## MgCdSSe (P4/mmm)
DFT-r2SCAN results
V/N: 20.6 Å^3/atom

## Cu1 Ga1 Hf1 Pd1 (F-43m, cubic)
DFT-r2SCAN results
V/N: 15.4 Å^3/atom